Calculated properties

amorphous InGaZnO$_{4}$ with a low mass density of 5.53 g cm⁻³, O atom (bonded to 2 In and 1 Zn; 3.87 Å from the defect) at an O vacancy (charge +2; the missing O was bonded to 2 In and 1 Zn; nearest metals Zn at 2.8 Å, In at 2.9 Å, Zn at 3.2 Å, In at 3.3 Å and Ga at 3.6 Å) / r2SCAN (remark: such values missed their lab check; a learned potential made the glass) / quadrupole coupling C_Q of ¹⁷O: -3.61 MHz / field-gradient asymmetry η: 0.52
hydroxylated monoclinic ZrO2(001), with 7.5 bridging OH per nm², O atom (in ClMoO2; bonded to Mo) of the adsorbed product of the step O-H* + MoO2Cl2 → O-MoO2Cl* + HCl, coverage 0.93 per nm² / HSE06 ΔSCF on r2SCAN+rVV10 geometries (remark: not checked against measurements; the product may have lower forms) / core-level O 1s binding-energy shift (relative to O bonded to Mo in gaseous MoO2Cl2): -2.72 eV
zinc-blende GaP (space group F-43m), interstitial W / HSE06 (remark: a lower state may be missing; this method missed its lab check) / highest stable charge: 2 e / lowest stable charge: 0.00 e
gaseous Cl2O, name: dichlorine monoxide / ωB97X-D3(BJ) / Hirshfeld charge on the O atom: -0.10 e / Hirshfeld charge on each Cl atom: 0.05 e
wurtzite AlN (space group P63mc), Hf on Al's site, charge +1, no free-carrier scattering, 1e20 defects/cm³ / PBEsol (partly with r2SCAN force constants) + T-matrix and Boltzmann transport (remark: the same calculation in r2SCAN missed its lab check on dopants that give free carriers; the defect's scattering is probably a little low) / mean phonon-defect scattering rate from the force-constant change alone (2 THz): 0.51 ns⁻¹ / mean phonon-defect scattering rate from the force-constant change alone (3 THz): 3.0 ns⁻¹ / mean phonon-defect scattering rate from the force-constant change alone (4 THz): 12 ns⁻¹ / mean phonon-defect scattering rate from the force-constant change alone (6 THz): 76 ns⁻¹ / mean phonon-defect scattering rate from the force-constant change alone (8 THz): 43 ns⁻¹ / mean phonon-defect scattering rate from the force-constant change alone (12 THz): 22 ns⁻¹
splitting of adsorbed SiI$_{3}$N(CH$_{3}$)$_{2}$ into adsorbed SiI$_{2}$N(CH$_{3}$)$_{2}$ and one iodine adatom on the silicon-terminated (210) face of TiSi (axis lengths b < c < a) / r2SCAN+rVV10//rev-vdW-DF2 (remark: not checked against measurements) / reaction energy (each species adsorbed separately): -1.67 eV
Si-Sn bond oxidation in an aqueous medium with HO$_{2}$⁻ as the oxidant (SiGeSn represented by a SiH$_{2}$(OH)-SnH$_{3}$ cluster), with 3 extra water molecules treated explicitly, 1 mol L⁻¹ etchant, oxidation via a multistep mechanism / r2SCAN-D4/SMD//B3LYP-D4 (remark: this method missed its lab check; the change with temperature is unreliable) / log10 of the Eyring rate per bond in s⁻¹ (80 °C, 1 mol/L of etchant): 7.4
amorphous multicomponent oxide with In, Ga and Zn cations in a mole ratio of 5:1:6, O atom (neighbours Zn at 1.96 Å (which has 4 O), Zn at 2.02 Å (4 O), In at 2.09 Å (4 O), Zn at 2.10 Å (4 O); 2.3 Å from the defect) at an O vacancy (charge 0; the missing O was bonded to 2 In and 2 Zn; nearest metals Zn at 2.1 Å, In at 2.3 Å, Zn at 2.3 Å, In at 2.5 Å and Zn at 2.9 Å) / r2SCAN ΔSCF (remark: not checked against measurements; a learned potential made the glass; it may ionize in a larger cell) / core-level O 1s binding-energy shift (relative to its element's mean in the defect-free film): 0.15 eV